First-principles data

Compound  Symmetry  System  Method  Remark  Result  expt.
Sn4Si3GeO16  #44  -  DFT (PBE)  -  effective mass of electrons 0.24 mₑ  -
BiSbSeTe2  #12  sheet, 1 layer  PBE+D3(BJ)  -  CBM depth below vacuum 4.30 eV  -
delta-TiN(001) slab  -  8.4 Å film  DFT (PBE)  -  mean density of states in a window of roughly ±0.2 eV centred on E_F 0.552 states/eV per atom  -
Co  #225  neutral single vacancy (Vac_Co), 27-atom cell, from the pure elements  MEAM (force field)  -  formation energy E_f 1.49 eV  Co (fcc, Fm-3m): vacancy formation energy = 1.25 eV (polycrystal, 833 to 1333 K, inferred from quenched-in internal friction, attribution to single vacancies uncertain, quenching)
FeB-type LaSi  -  -  DFT (PBE)  -  mean density of states in a window of roughly ±0.2 eV centred on E_F 0.908 states/eV per atom  -
Ru5Pt  Pmmn  (010) surface, 19.3 Å film  DFT (r2SCAN)  -  work function Φ 5.21 eV  -
Zr3GeO8  #121  neutral Ge-on-Zr antisite (Ge_Zr) (8-fold site), 24-atom cell, from the pure elements  SCAN  doubtful: it includes the strain energy of another functional's geometry  formation energy E_f 9.06 eV  -
NiAs-type NiBi(11-20) slab  -  4.1 Å film  DFT (PBE)  -  mean density of states in a window of roughly ±0.4 eV centred on E_F 0.577 states/eV per atom  -